Computed values

hybrid DFT (HSE06) gives Na3SbO4 [P2/c] a computed smallest direct gap of 4.15 eV and a computed band-gap energy (incl. SOC) of 4.16 eV. hybrid DFT (HSE06) gives Sc2TeSe2 [Immm] a computed smallest direct gap of 2.06 eV. hybrid DFT (HSE06) predicts that M'-YbTaO4 has a computed smallest direct gap of 4.61 eV. In the lab, CsI (Pm-3m) shows a band gap of 6.0 eV. hybrid DFT (HSE06) predicts that CsCl-type CsI [Pm-3m] has a computed smallest direct gap of 4.89 eV. hybrid DFT (HSE06) predicts that Bi2InSe4I [Cmcm] has a computed smallest direct gap of 1.82 eV. hybrid DFT (HSE06) predicts that Mg5Te4S [Immm] has a computed smallest direct gap of 0.94 eV. DFT (r2SCAN) gives LaZnSbO [P4/nmm] a computed smallest direct gap of 0.20 eV. hybrid DFT (HSE06) predicts that Br3Cl [Amm2] has a computed smallest direct gap of 2.73 eV. hybrid DFT (HSE06) gives Sr2CaAsN [Imma] a computed smallest direct gap of 1.11 eV. hybrid DFT (HSE06) gives Ba3Bi2O6 [I4/mmm] a computed smallest direct gap of 1.67 eV. hybrid DFT (HSE06) predicts that Zn2OS [I-42d] has a computed smallest direct gap of 2.56 eV. HSE06+D3 predicts that Hg2PI [Pmma] has a computed smallest direct gap of 1.78 eV, a calculated density of 7.75 g cm⁻³ and an energy relative to competing phases of 22 meV/atom.